formula; symmetry; case; method; remark; result
La₂Zr₂O₇ pyrochlore; -; Al substitutional on Zr; r2SCAN with HSE06 band edges; -; "charge-state transition level (2+/3+) referenced to the VBM 1.01 eV; charge-state transition level (2+/3+) under the CBM 4.59 eV"
orthorhombic BaGeO₃; -; K substitutional on Ba; r2SCAN with HSE06 band edges; -; "acceptor ionization energy (−/0) 1.51 eV; charge-state transition level (−/0) under the CBM 3.97 eV"
tetragonal BaTe₂; I4/mcm; I substitutional on Te; hybrid DFT (HSE06); -; "charge-state transition level (0/+) referenced to the VBM 0.29 eV; donor ionization energy (0/+) 0.83 eV; acceptor ionization energy (−/0) 0.60 eV; charge-state transition level (−/0) under the CBM 0.52 eV"
monoclinic Sb₂S₃; C2/m; Sb-on-S antisite, Wyckoff position 4i (0.13, 0, 1.07); hybrid DFT (HSE06); -; "charge-state transition level (−/+) referenced to the VBM 0.89 eV; charge-state transition level (−/+) under the CBM 0.72 eV"
orthorhombic Ba₂AsSe₃Br; Pnma; interstitial H atom; hybrid DFT (HSE06); further charges may be stable; "charge-state transition level (−/+) referenced to the VBM 1.37 eV; charge-state transition level (−/+) under the CBM 1.22 eV"
CsYCdSe3; Cmcm; F on Se's site, site 8f at 0 0.38 0.54; r2SCAN+rVV10 with HSE06 band edges; further charges may be stable; "charge-state transition level (−/+) referenced to the VBM 1.98 eV; charge-state transition level (−/+) under the CBM 1.16 eV"
CdAl4Sb4S; R3m; Er on Cd's site; r2SCAN+rVV10 with HSE06 band edges; "further charges may be stable; 4f levels left out"; "charge-state transition level (−/+) referenced to the VBM 1.30 eV; charge-state transition level (−/+) under the CBM 0.04 eV"
cubic SrTiO₃; Pm3̄m; Sr-on-Ti antisite; hybrid DFT (HSE06); "further charges may be stable; By its imaginary polar vibration the perfect crystal would distort at 0 K, and these numbers are for the undistorted form"; "charge-state transition level (2−/−) referenced to the VBM 0.63 eV; charge-state transition level (2−/−) under the CBM 2.71 eV"
AgScP2Se6; P-31c; Sb on Se's site; r2SCAN+rVV10 with HSE06 band edges; further charges may be stable; "charge-state transition level (+/3+) referenced to the VBM 0.28 eV; charge-state transition level (+/3+) under the CBM 2.11 eV; charge-state transition level (0/+) referenced to the VBM 0.57 eV; donor ionization energy (0/+) 1.81 eV; acceptor ionization energy (−/0) 1.07 eV; charge-state transition level (−/0) under the CBM 1.31 eV"
tetragonal ordered PbZr₀.₅Ti₀.₅O₃; I4mm; vacancy on the O sublattice, crystallographic site 2a located at 0, 0, 0.45; r2SCAN with HSE06 band edges; further charges may be stable; "charge-state transition level (0/2+) referenced to the VBM 2.86 eV; charge-state transition level (0/2+) under the CBM 0.54 eV"
larnite (Ca₂SiO₄); -; vacancy on the O sublattice, Wyckoff 4e, x = 0.15, y = 0.17, z = 0.14; r2SCAN with HSE06 band edges; -; "charge-state transition level (0/2+) referenced to the VBM 3.70 eV; charge-state transition level (0/2+) under the CBM 2.94 eV; acceptor ionization energy (−/0) 6.14 eV; charge-state transition level (−/0) under the CBM 0.50 eV"
orthorhombic LaTmO₃; Pnma; native La interstitial; DD-RSH-CAM; "further charges may be stable; 4f levels left out"; "charge-state transition level (3−/−) referenced to the VBM 6.61 eV; charge-state transition level (3−/−) under the CBM 1.14 eV"
CuHg2BS4; I-4; N on S's site; DD-RSH-CAM; -; "acceptor ionization energy (−/0) 1.13 eV; charge-state transition level (−/0) under the CBM 0.37 eV"
rhombohedral InTe; R3m; As substitutional on Te, crystallographic site 3a located at 0, 0, 0.49; DD-RSH-CAM; -; "acceptor ionization energy (−/0) 0.03 eV; charge-state transition level (−/0) under the CBM 1.22 eV"
beta-PbO; -; F substitutional on O; DD-RSH-CAM; further charges may be stable; "charge-state transition level (−/+) referenced to the VBM 3.35 eV; charge-state transition level (−/+) under the CBM 0.03 eV"
TlAlGeS3; P21/m; Ce on Ge's site; r2SCAN with HSE06 band edges; further charges may be stable; "charge-state transition level (0/+) referenced to the VBM 0.38 eV; donor ionization energy (0/+) 0.73 eV"
orthorhombic BaCu₃InS₄; Ama2; vacancy on the S sublattice, site 4b, x/a = 0.25, y/b = 0.41, z/c = 0.73; hybrid DFT (HSE06); further charges may be stable; "charge-state transition level (0/+) referenced to the VBM 0.06 eV; donor ionization energy (0/+) 1.96 eV"
tetragonal SrAgSF; P4/nmm; vacancy on the Ag sublattice; DD-RSH-CAM; The perfect crystal gains by a distortion that a defect or a carrier set off in another calculation, so it is probably unstable at 0 K, and these numbers are for the undistorted form; "acceptor ionization energy (−/0) 0.05 eV; charge-state transition level (−/0) under the CBM 3.07 eV"
CuPt2S4; P2/m; S vacancy, site 2n at 0.24 0.5 0.78; hybrid DFT (HSE06); -; "acceptor ionization energy (−/0) 0.81 eV; charge-state transition level (−/0) under the CBM 0.10 eV"
chalcopyrite InAlAs2; I-42d; As on In's site; DD-RSH-CAM; -; "charge-state transition level (+/2+) referenced to the VBM 0.49 eV; charge-state transition level (+/2+) under the CBM 1.31 eV; charge-state transition level (0/+) referenced to the VBM 0.89 eV; donor ionization energy (0/+) 0.90 eV"
aragonite CaCO₃; -; vacancy on the O sublattice, 8d site (0.09, 0.03, 0.82); r2SCAN with HSE06 band edges; -; "charge-state transition level (+/2+) referenced to the VBM 1.78 eV; charge-state transition level (+/2+) under the CBM 4.44 eV; charge-state transition level (0/+) referenced to the VBM 2.47 eV; donor ionization energy (0/+) 3.75 eV; acceptor ionization energy (−/0) 4.94 eV; charge-state transition level (−/0) under the CBM 1.27 eV"
orthorhombic Cu₂CdSiTe₂S₂; Fmm2; F substitutional on S; hybrid DFT (HSE06); -; "charge-state transition level (0/+) referenced to the VBM 1.15 eV; donor ionization energy (0/+) 0.02 eV"
HfO2; Pca21; W on Hf's site; hybrid DFT (HSE06); further charges may be stable; "charge-state transition level (3−/−) referenced to the VBM 5.18 eV; charge-state transition level (3−/−) under the CBM 0.91 eV; charge-state transition level (4−/3−) referenced to the VBM 5.31 eV; charge-state transition level (4−/3−) under the CBM 0.78 eV"
trigonal Cs₃Bi₂Br₉; -; native Br interstitial; r2SCAN+rVV10 with HSE06 band edges; -; "acceptor ionization energy (−/0) 1.29 eV; charge-state transition level (−/0) under the CBM 1.84 eV"